Calculated properties

## B$_{7}$NAs$_{6}$ [I$\bar{4}$m2]
r2SCAN meta-GGA results
electron effective mass: 0.32 m0

## BaScSiF [P4/nmm], +1.5% (100) biaxial strain, out-of-plane dimension fixed
GGA-PBEsol results
remark: without LO-TO splitting
maximum zone-center phonon frequency (no LO-TO splitting): 304 cm⁻¹

## TaPd3 [P63/mmc]
r2SCAN meta-GGA results
DOS near E$_{F}$ (about ±0.2 eV): 0.465 states/eV per atom

## Sc$_{2}$AlN$_{3}$ [I4/mmm], +2.25% uniaxial strain parallel to [001]
SCAN results
strain-induced change in total energy: 4.979 meV/atom
axial stress under uniaxial loading (tensile positive): 6.629 GPa

## Sr2NF [R-3m]
r2SCAN meta-GGA results
remark: without LO-TO splitting
maximum zone-center phonon frequency (no LO-TO splitting): 431 cm⁻¹

## Ta$_{4}$AlW$_{5}$ [P4/mmm], biaxial ε$_{∥}$ = +1%, (001) plane
r2SCAN meta-GGA results
cell volume per atom: 16.7 Å3/atom

## Nb$_{2}$MoAu$_{2}$ [I4/mmm]
GGA-PBEsol results
cell volume per atom: 16.7 Å3/atom

## LuGaB$_{2}$O$_{6}$ [R$\bar{3}$]
PET-OMAD-S (machine-learned potential) results
v$_{t}$ (polycrystal): 3.381 km s⁻¹
Debye temperature from elastic constants: 521.5 K

## BaS$_{3}$ [Aea2], +2.4% uniaxial deformation along [010], cell otherwise fixed
r2SCAN meta-GGA results
lowest zone-center optical phonon frequency (negative if imaginary): 44.60 cm⁻¹
mean high-frequency relative permittivity: 4.431
direction-averaged n(0): 2.105

## Mg2ScSn [P4/mmm]
DFT-LDA results
bulk modulus: 65 GPa

## SrAu2Cd [R-3m], on the lattice of SrAu2In
r2SCAN meta-GGA results
phonon resistivity ρ$_{ph}$ perpendicular to c at room temperature: 9.672 μΩ·cm
c-axis resistivity due to electron-phonon scattering at room temperature: 34.77 μΩ·cm
λ$_{e}$-ph: 0.390
electronic mean free path ℓ at room temperature: 11.40 nm

## Zn3BiI3 [Pm]
GGA-PBEsol results
a-axis lattice constant: 7.231 Å
unit-cell edge length b: 4.440 Å
cell length c: 7.546 Å
ρ: 5.386 g/cm³
average nearest-neighbor distance: 2.648 Å
conventional unit cell angle β: 90.98 degrees

## AlNb$_{2}$W$_{3}$ [P2/m]
GGA-PBEsol results
a-axis lattice constant: 4.398 Å
unit-cell edge length b: 3.295 Å
cell length c: 7.005 Å
ρ: 13.15 g/cm³
average nearest-neighbor distance: 2.727 Å
mean bond length at the W site for 8-fold coordination: 2.757 Å

## Ca$_{2}$LaTaO$_{6}$ [R$\bar{3}$]
PBE0 results
theoretical min. direct gap: 6.258 eV

## NbTiGe [I4/mmm]
r2SCAN meta-GGA results
DOS near E$_{F}$ (about ±0.4 eV): 0.614 states/eV per atom

## HfTiGe$_{2}$C$_{4}$ [P3m1], at the lattice parameters of HfTiSi$_{2}$C$_{4}$
MS0 results
theoretical min. direct gap: 1.523 eV

## SnSi3Ge4 [P3m1], at 0.5 GPa
optB88-vdW results
DOS near E$_{F}$ (about ±0.2 eV): 0.111 states/eV per atom

## SnGe$_{3}$S$_{4}$ [Pm], biaxial ε$_{∥}$ = +2.4%, (001) plane
r²SCAN+rVV10 results
lowest zone-center optical phonon frequency (negative if imaginary): 47.68 cm⁻¹

## BSiSbN4 [R3]
AM05 results
theoretical band-gap energy: 2.63 eV

## Sr$_{2}$LuSbO$_{6}$ [C2/m], at the lattice parameters of Sr$_{2}$LuBiO$_{6}$
r²SCAN+D3(BJ)-ATM results
theoretical min. direct gap: 4.039 eV

## Heusler FeCo$_{2}$Ge
MS-PBEl results
DOS near E$_{F}$ (about ±0.2 eV): 0.287 states/eV per atom
average Fermi velocity: 5.666 10⁵ m/s
spin polarization near E$_{F}$: 11.13 %
highest spin moment of any atom: 3.048 Bohr magnetons

## Ca$_{2}$AuB [R3m]
mBEEF results
theoretical band-gap energy: 0.00 eV

## cubic NiP$_{2}$ [Pa$\bar{3}$]
PET-OMAD-S (machine-learned potential) results
speed of sound (longitudinal, polycrystalline): 7.380 km s⁻¹
v$_{t}$ (polycrystal): 4.059 km s⁻¹
Debye temperature from elastic constants: 571.0 K

## ZnHfN$_{2}$ [R$\bar{3}$m]
PBE0-1/3 results
cell volume per atom: 13.6 Å3/atom